[r2SCAN, against HSE06's band edges] Ag2Al2Se3S (C2), P_{S} center: acceptor ionisation energy (EA − EV) = 1.22 eV, min(ET − EV, EC − ET) for the deepest defect level = 1.22 eV